First-principles data

When monoclinic HgAg₂SiTeS₃ (No. 8) is calculated with HSE06, the calculated VBM–CBM gap is 1.10 eV.
We ran AMSET without the carriers' screening of phonons (r2SCAN's bands fitted to HSE06's, with spin-orbit coupling) on monoclinic K₃SiTe₃ (No. 12) and found that its fraction of electron scattering due to polar phonons in the pure crystal at 300 K is 100 %, its ratio of the maximum n-type power factor along the best axis to the worst-axis power factor at the same carrier concentration (AMSET, 300 K) is 2.0, its (S²σ)_max along the best-performing axis (n-type, T = 300 K, AMSET) is 3.3 μW/(cm K²), its σ (AMSET, n_e = 10¹⁹ cm⁻³, T = 300 K) is 20 S/cm and its μ_n from AMSET at 300 K and 10¹⁹ electrons/cm³ is 13 cm2/V·s.
We ran PBE0 on LiLa(CO3)2 (C2/c) and found that its DFT-PBE0 energy gap E_g is 7.73 eV.
When chalcopyrite MgSiAs2 (I-42d) is calculated with r2SCAN with the gap of HSE06, with independent particles, the extinction coefficient k of the film at 193 nm is 2.46 and the n_film(193 nm) is 1.74.
We ran r2SCAN on rhombohedral Ir₇Gd₃B₂ (No. 166) and found that its shear elastic modulus is 84 GPa and its Young's modulus of elasticity is 224 GPa.
When coloradoite (mercuric telluride) is calculated with HSE06+D3, the formation energy from the elements is -0.20 eV atom⁻¹. As measured, it has a formation enthalpy of -0.165 eV/atom (298 K).
We ran r2SCAN on Na2Ti6O13 (C2/m) and found that its r2SCAN high-frequency relative permittivity is 4.79.
We ran PBEsol on beta-niobium subnitride and found that its K_0 is 277 GPa.
When monoclinic InCuMg₄ (No. 15) is calculated with r2SCAN, the mean atomic volume is 20.7 Å^3/atom.
When NiAu2GeO4 (P2/m) is calculated with Boltzmann equation in r2SCAN+U, the proportion of κ_lat due to intermode phonon tunnelling at 300 K (Boltzmann transport, r²SCAN+U) is 0.97 % and the mode-averaged phonon linewidth normalized by frequency at 300 K in r2SCAN with a Hubbard U correction is 1.1 %.
We ran r2SCAN on Nb13In3 (Amm2) and found that its mean atomic volume is 18.7 Å^3/atom.
When monoclinic AgLi₅ (No. 12) is calculated with r2SCAN, the formation energy from the elements is -0.07 eV atom⁻¹.
We ran BSE on r2SCAN on orthorhombic dicesium trisulfide (No. 36) and found that its S K-edge XLD is 0.61 Mb and its E_CBM − E_peak for the first S K-edge XANES peak (BSE) is 2.2 eV.
When tetragonal GaBe₂CuTe₄ (No. 82) is calculated with r2SCANh, the calculated smallest direct band-gap energy E_g,dir is 1.86 eV, the ρ is 5.55 g cm⁻³ and the energy relative to competing phases is 13 meV atom⁻¹.
We ran r2SCAN on antiperovskite Mg₃AsN (No. 221) and found that its shear elastic modulus is 80 GPa and its Young's modulus of elasticity is 188 GPa.
We ran r2SCAN+U on La2ZnNiO6 (P21/c) and found that its magnetization M is 0.00 μ_B/atom.